Calculated properties

When ZnSnPb2O4 (I4mm) is calculated with GGA-PBE, the reciprocal of the direction-averaged inverse hole effective mass is 0.793 m_e.
When 2H-AgInO2 (P63/mmc) (-1% biaxial strain in the (0001) plane) is calculated with LDA (remark: doubtful), the reciprocal of the direction-averaged inverse hole effective mass is 1.253 m_e.
When lithium tantalate (C2/c) is calculated with GGA-PBE (remark: doubtful), the reciprocal of the direction-averaged inverse hole effective mass is 1.991 m_e.
We ran LAK on LaYAl2O6 (R32) (remark: doubtful) and found that its reciprocal of the direction-averaged inverse hole effective mass is 1.722 m_e.
When ScPb2TaO6 (Amm2) is calculated with GGA-PBE, the reciprocal of the direction-averaged inverse hole effective mass is 0.627 m_e.
When palmierite-type strontium orthovanadate (-1.2% uniaxial strain along [0001]) is calculated with r²SCAN (remark: doubtful), the reciprocal of the direction-averaged inverse hole effective mass is 2.226 m_e.
We ran GGA-PBE on ordered GaSe0.25S0.75 (P3m1) and found that its reciprocal of the direction-averaged inverse hole effective mass is 0.352 m_e.
We ran revPBE on an atomically thin sheet of lead selenide (-0.5% uniaxial strain in its plane, at right angles to a shortest lattice vector) (remark: doubtful) and found that its reciprocal of the direction-averaged inverse hole effective mass is 0.122 m_e.
We ran GGA-PBEsol on Sc5AlIn2N8 (P2) (-0.75% biaxial strain in the (001) plane) and found that its reciprocal of the direction-averaged inverse hole effective mass is 0.636 m_e, its E(ε) − E(0) is 2.003 meV/atom and its half-trace of the in-plane stress tensor (compression negative) is -3.644 GPa.
We ran GFN1-xTB (tight binding) on h-boron nitride (at 2 GPa) (remark: doubtful) and found that its reciprocal of the direction-averaged inverse hole effective mass is 1.164 m_e.
We ran GGA-PBEsol on TiSiC2 (P3m1) and found that its reciprocal of the direction-averaged inverse hole effective mass is 0.338 m_e, its Hill-averaged shear modulus GH is 77.97 GPa, its Hill-averaged Young's modulus is 204.4 GPa, its C11 is 346.1 GPa and its C12 is 130.9 GPa.
When Sc2Ti2O7 (C2/m) (+0.75% biaxial strain in the (010) plane) is calculated with GGA-PBEsol (remark: doubtful), the reciprocal of the direction-averaged inverse hole effective mass is 1.373 m_e.
When trigonal lithium hexafluorozirconate (-1% biaxial strain in the (0001) plane) is calculated with LDA (remark: doubtful), the reciprocal of the direction-averaged inverse hole effective mass is 3.889 m_e.
We ran GGA-PBE on CsPbSnI5 (Fmmm) and found that its reciprocal of the direction-averaged inverse hole effective mass is 1.989 m_e.
When InAl2As2Sb (Imm2) (-3% uniaxial strain along [001], other dimensions held) is calculated with r²SCAN, the reciprocal of the direction-averaged inverse hole effective mass is 0.196 m_e, the E(ε) − E(0) is 6.955 meV/atom and the tension-positive uniaxial stress is -2.801 GPa.
We ran PBE+D3 on ordered In0.5Ga0.5S (P-6m2) (-2.25% uniaxial strain along [1-100]) and found that its reciprocal of the direction-averaged inverse hole effective mass is 0.376 m_e.
We ran r²SCAN+rVV10 on TiPtS4 (C2/m) and found that its reciprocal of the direction-averaged inverse hole effective mass is 0.815 m_e.
We ran GLLB-SC on PbSi2N4 (P21/m) (remark: doubtful) and found that its reciprocal of the direction-averaged inverse hole effective mass is 1.928 m_e.
When Sr2AlSbO6 (Fm-3m) (at 10 GPa) is calculated with GGA-PBE (remark: doubtful), the reciprocal of the direction-averaged inverse hole effective mass is 0.933 m_e.
When Li2Al2SiGe3O12 (P1) (+0.8% uniaxial strain along [100]) is calculated with GGA-PBE (remark: doubtful), the reciprocal of the direction-averaged inverse hole effective mass is 2.574 m_e.
When lithium niobate (Pm-3m) is calculated with BLYP (remark: doubtful: the differences between the cells may be largely numerical noise or rounding), the reciprocal of the direction-averaged inverse hole effective mass is 1.642 m_e.
We ran GGA-PBE on C2SiN4 (Cc) (+1.5% shear strain between [010] and [001]) (remark: doubtful) and found that its reciprocal of the direction-averaged inverse hole effective mass is 1.131 m_e.
We ran GGA-PBEsol on ordered In0.4Al0.6N (R3m) and found that its reciprocal of the direction-averaged inverse hole effective mass is 0.542 m_e.
We ran GLLB-SC on ordered Ge0.75Si0.25O2 (C2) and found that its reciprocal of the direction-averaged inverse hole effective mass is 3.497 m_e.